Calculated properties

[r2SCAN meta-GGA] ZnAlSbTe (Pmm2), (012)-oriented surface (remark: may be polar): surface energy = 0.6 J/m2
[r²SCAN+rVV10] AsSe2 (P21), (010) surface: surface energy = 0.2 J/m2
[r2SCAN meta-GGA] MnCoGa (I4mm), (105) surface: surface energy = 1.8 J/m2
[r2SCAN meta-GGA] WAl5 (P6322), (0001) surface: surface energy = 1.7 J/m2
[r2SCAN meta-GGA] Lu2CoAl3 (P63/mmc), (10-10) surface: surface energy = 1.5 J/m2
[r2SCAN meta-GGA] LaPd5 (P6/mmm), (20-21)-oriented surface: surface energy = 1.4 J/m2
[r²SCAN+U] LiVF3 (R3c), (11-20)-oriented surface: surface energy = 0.9 J/m2
[r²SCAN+rVV10] Zn(OH)Cl (P63mc), (11-21)-oriented surface: surface energy = 0.5 J/m2
[r2SCAN meta-GGA] Pd5Ag2Sb (I4/mmm), (112)-oriented surface: surface energy = 1.3 J/m2
[r2SCAN meta-GGA] HfW7 (P4/mmm), (201)-oriented surface: surface energy = 3.6 J/m2
[r2SCAN meta-GGA] Ga2Al4O9 (P-3c1), (11-22) surface: surface energy = 1.9 J/m2
[r2SCAN meta-GGA] TiP-type HfAs, (10-12)-oriented surface: surface energy = 1.4 J/m2
[r²SCAN+rVV10] InNb3O9 (Pc), (010)-oriented surface: surface energy = 1.1 J/m2
[r2SCAN meta-GGA] AcHg2O (P21/m), (10-3)-oriented surface: surface energy = 0.6 J/m2
[r2SCAN meta-GGA] ε-dititanium nitride (P42/mnm), (101)-oriented surface: surface energy = 2.8 J/m2
[r²SCAN+rVV10] ZnInAsTe (I212121), (103)-oriented surface: surface energy = 0.7 J/m2